{"compound": "S at the Σ27 (115) symmetric tilt grain boundary (tilt axis [1-10]) in fcc Cu", "system": "1.00 nm² per solute atom", "method": "PBEsol", "remark": "only its sign in r2SCAN was checked against measurements; the fracture surfaces are metastable", "ΔW_sep per solute atom (Rice-Wang), solute at the most stable site of either fracture surface, negative for embrittlement [eV]": -2.22}
{"compound": "H at a Σ = 19 (116)[1-10] symmetric tilt GB in body-centred cubic Mo", "system": "0.61 nm² per solute atom", "method": "PBEsol", "remark": "only its sign in r2SCAN was checked against measurements", "change in ideal work of separation per segregant atom, Rice-Wang thermodynamic model, segregant remaining at its as-fractured site (negative if embrittling) [eV]": -0.28}